Calculated properties

Task: estimate the WC result for W6CoCu (Pm-3) (remark: doubtful: the average over energy may be far from the value at the Fermi level itself, and can even change the other way).
Answer: density of states within about 0.2 eV of the Fermi level 1.041 states/eV per atom

Task: estimate the DFT-r2SCAN result for TaPt3 (Pmmn) (-1% biaxial strain in the (001) plane).
Answer: density of states within about 0.2 eV of the Fermi level 0.511 states/eV per atom, energy relative to the unstrained cell 4.707 meV/atom and mean in-plane stress, positive in tension -4.843 GPa

Q: What does DFT-PBEsol give for Ag3Cu3Sn2 (Pm) (-2% biaxial strain in the (100) plane)?
A: The density of states within about 0.2 eV of the Fermi level is 0.273 states/eV per atom, the energy relative to the unstrained cell is 5.672 meV/atom and the mean in-plane stress, positive in tension is -2.995 GPa.

Task: estimate the WC result for Hf2NiCu (Amm2) (+0.8% biaxial strain in the (010) plane) (remark: doubtful: the average over energy may be far from the value at the Fermi level itself, and can even change the other way).
Answer: density of states within about 0.2 eV of the Fermi level 0.969 states/eV per atom

Task: estimate the revPBE result for Ru7Co (Pmmm).
Answer: density of states within about 0.2 eV of the Fermi level 1.189 states/eV per atom, spin polarisation near the Fermi level -6.62 % and largest spin moment on one atom 1.158 μB

Task: estimate the DFT-r2SCAN result for HfCo2 (Fd-3m).
Answer: density of states within about 0.2 eV of the Fermi level 0.490 states/eV per atom, spin polarisation near the Fermi level 0.92 % and largest spin moment on one atom 1.220 μB

Task: estimate the DFT (LDA) result for Ir3Pd (Pm-3m) (on the lattice of Ni3Pd).
Answer: density of states within about 0.2 eV of the Fermi level 1.106 states/eV per atom

Q: What does PBEsol+D3(BJ) give for hcp Cd (P63/mmc) (at 6 GPa)?
A: The density of states within about 0.2 eV of the Fermi level is 0.181 states/eV per atom and the mean Fermi velocity is 14.93 10⁵ m/s.

Task: estimate the DFT-PBEsol result for AgAl3 (C2/m) (+1.6% biaxial strain in the (001) plane) (remark: doubtful: the k-mesh, or the interpolation on it, may be too coarse).
Answer: density of states within about 0.2 eV of the Fermi level 0.317 states/eV per atom

Task: estimate the DFT-PBEsol result for tetragonal Mo2B (I4/mcm) (+1% biaxial strain in the (001) plane).
Answer: density of states within about 0.2 eV of the Fermi level 0.729 states/eV per atom, energy relative to the unstrained cell 3.733 meV/atom and mean in-plane stress, positive in tension 5.135 GPa

Task: estimate the DFT-r2SCAN result for TaMnC (I-4m2) (remark: not the ground state).
Answer: density of states within about 0.2 eV of the Fermi level 0.599 states/eV per atom, spin polarisation near the Fermi level 3.46 % and largest spin moment on one atom 2.917 μB

Task: estimate the AM05 result for MnP-type NiSi (Pnma) (-0.5% uniaxial strain along [010]).
Answer: density of states within about 0.2 eV of the Fermi level 0.241 states/eV per atom, energy relative to the unstrained cell 0.035 meV/atom and uniaxial stress, positive in tension -0.357 GPa

Q: What does DFT-r2SCAN give for NiPd (R-3m)?
A: The density of states within about 0.2 eV of the Fermi level is 0.544 states/eV per atom, the mean Fermi velocity is 5.070 10⁵ m/s and the largest spin moment on one atom is 1.037 μB.

Q: What does DFT (LDA) give for an atomically thin sheet of Sn2GeTe4Se2?
A: The density of states within about 0.2 eV of the Fermi level is 0.444 states/eV per atom.

Q: What does WC give for NiAl2 (Immm) (+2.4% shear strain between [010] and [001])?
A: The density of states within about 0.2 eV of the Fermi level is 0.268 states/eV per atom and the mean Fermi velocity is 7.677 10⁵ m/s.

Task: estimate the DFT-PBE result for SrSnO3 (P3m1) (on the lattice of SrCeO3) (remark: doubtful).
Answer: density of states within about 0.2 eV of the Fermi level 0.029 states/eV per atom

Q: What does rev-vdW-DF2 give for SnGeSc2Te5 (R3m)?
A: The density of states within about 0.2 eV of the Fermi level is 0.222 states/eV per atom.

Q: What does DFT-PBE give for BaAl4 (I4/mmm) (-3% biaxial strain in the (100) plane)?
A: The density of states within about 0.2 eV of the Fermi level is 0.278 states/eV per atom, the energy relative to the unstrained cell is 15.66 meV/atom and the mean in-plane stress, positive in tension is -3.671 GPa.

Task: estimate the WC result for Eu2STe (R-3m) (remark: doubtful).
Answer: density of states within about 0.2 eV of the Fermi level 0.697 states/eV per atom and spin polarisation near the Fermi level 82.38 %

Q: What does DFT-PBEsol give for TiTaC2 (R-3m)?
A: The density of states within about 0.2 eV of the Fermi level is 0.300 states/eV per atom.

Q: What does DFT-r2SCAN give for YbSnWO6 (P4mm) (at 6 GPa)?
A: The density of states within about 0.2 eV of the Fermi level is 0.657 states/eV per atom.

Task: estimate the DFT (LDA) result for Pb2GeSi5 (Cmm2) (+1.6% uniaxial strain along [001]) (remark: doubtful).
Answer: density of states within about 0.2 eV of the Fermi level 0.098 states/eV per atom

Task: estimate the optB88-vdW result for WReS2Se2 (R3m).
Answer: density of states within about 0.2 eV of the Fermi level 0.632 states/eV per atom

Task: estimate the SCAN result for TiPt2Pd (P4mm) (remark: doubtful).
Answer: density of states within about 0.2 eV of the Fermi level 0.752 states/eV per atom